First-principles data

formula  space group  system  measured  method  remark  result
Cu₂Ge₂Sr  No. 139  -  -  DFT (r2SCAN)  -  crystal density 6.49 g/cc; energy above the lowest-energy combination of other phases -15 meV atom⁻¹; E_coh per atom 3.87 eV atom⁻¹; density of states at the Fermi level 0.31 per eV per atom
FeMoO₇V  No. 2  -  -  r2SCAN+U  -  formation energy -1.97 eV atom⁻¹
BeN₂Ti  No. 156  -  -  hybrid DFT (HSE06)  -  calculated electronic band gap 2.24 eV
WMo2Br12  P-31m  -  -  r2SCAN+rVV10  -  total magnetic moment per atom 0.00 μB per atom
CrNi₂O₅  No. 141  element: Ni  -  PBEsol+U+V  -  mean linear-response U 8.37 eV; linear-response inter-site V averaged over the ligands 1.14 eV; d-projected weight at the valence-band maximum (VBM) within PBEsol+U+V 16 %
GdBiV2O8  I-4  -  -  DFT (r2SCAN)  the magnetic order is undecided  largest atomic magnetic moment 6.89 μ_B; Js 0.55 T; E(lowest non-FM order) − E(FM) 0.0 meV per magnetic atom
HgRb₂S₂  No. 72  -  -  DFT (r2SCAN)  -  calculated electronic band gap 1.98 eV
CNV₃  No. 12  -  -  DFT (r2SCAN)  -  crystal density 5.98 g/cc; energy above the lowest-energy combination of other phases 38 meV atom⁻¹; E_coh per atom 6.17 eV atom⁻¹; density of states at the Fermi level 0.57 per eV per atom
Li₂PtS₃  No. 12  -  -  DFT-PBE  -  calculated smallest direct gap 1.37 eV
LiNbB3H  Cmcm  -  -  DFT (r2SCAN)  -  mean atomic volume 8.7 Å³ per atom
F₅Fr₂HgRb  No. 26  -  -  hybrid DFT (HSE06)  -  calculated smallest direct gap 3.96 eV
GaMg₂Ni₃  No. 164  no spin  -  DFT (r2SCAN)  -  crystal density 6.34 g/cc; E_coh per atom 3.60 eV atom⁻¹; density of states at the Fermi level 0.60 per eV per atom
S₆ScTlZr  No. 12  -  -  r2SCAN+rVV10  -  formation energy -1.33 eV atom⁻¹
BrI₂Pd  No. 15  -  -  r2SCAN+rVV10  -  crystal density 5.96 g/cc; energy above the lowest-energy combination of other phases 28 meV atom⁻¹; E_coh per atom 2.44 eV atom⁻¹
Co₂K₅S₆  No. 12  -  -  DFT-PBE  -  calculated electronic band gap 0.00 eV
GdI₅Zn  No. 15  -  -  DFT (r2SCAN)  -  formation energy -1.18 eV atom⁻¹
ferric arsenate  No. 216  -  FeAsO4 (monoclinic, P21/c): density = 4.32 g/cm³ (single crystal, specific gravity)  r2SCAN+U  -  crystal density 2.42 g/cc; energy above the lowest-energy combination of other phases 96 meV atom⁻¹
LuO₃Ti  No. 161  -  -  DFT (r2SCAN)  -  mean atomic volume 11.9 Å³ per atom
BiF₄K  No. 11  -  -  DD-r2SCANH with spin-orbit coupling  -  offset of the lowest direct gap above the band gap computed with DD-r²SCANH 0.34 eV
F₆InNaNi  No. 102  -  -  r2SCAN+U  -  formation energy -2.71 eV atom⁻¹
F₄KTl  No. 13  -  F4KTl (P31): density = 5.65 g/cm³ (measured density)  DFT (r2SCAN)  -  crystal density 5.74 g/cc; energy above the lowest-energy combination of other phases 37 meV atom⁻¹; E_coh per atom 3.45 eV atom⁻¹
LiSbS2  Pnma  -  -  DFT-PBE  -  crystal density 3.51 g/cc; energy above the lowest-energy combination of other phases -18 meV atom⁻¹; E_coh per atom 3.30 eV atom⁻¹
WOCl3  P-421m  -  -  an optimally tuned hybrid with spin-orbit coupling  -  calculated electronic band gap 2.05 eV
CoFe₂S₄  No. 227  -  -  DFT-PBE  -  formation energy -0.41 eV atom⁻¹
antifluorite diiridium phosphide  -  -  -  DFT (r2SCAN)  -  formation energy -0.47 eV atom⁻¹
K2CuScBr6  P21/c  no spin  -  r2SCAN+rVV10  -  mean atomic volume 27.9 Å³ per atom
tin disulfide  No. 122  -  SnS2 (P-3m1): formation enthalpy = -153.6 kJ/mol (298 K)  r2SCAN+rVV10  -  formation energy -0.41 eV atom⁻¹
As₄Co₄CsNa  No. 123  -  -  DFT (r2SCAN)  -  bulk modulus B0 55 GPa
lithium hexafluorosilicate  No. 18  -  -  DFT-PBE  -  mean atomic volume 10.3 Å³ per atom
Li5HF6  P1  -  -  an optimally tuned hybrid (PBE-based)  -  calculated optimally tuned hybrid-functional separation between the lowest direct gap and the fundamental gap 0.11 eV; tuned short-range Hartree–Fock exchange fraction 48.2 %; quadratic spread of the Wannier function used to tune the functional 0.59 Å²
BaCl₃Rb  No. 62  -  -  DFT-PBE  -  total magnetic moment per atom 0.00 μB per atom
CrMnO₆Sc₂  No. 14  -  -  DFT (r2SCAN)  -  crystal density 4.75 g/cc; energy above the lowest-energy combination of other phases 41 meV atom⁻¹; E_coh per atom 6.21 eV atom⁻¹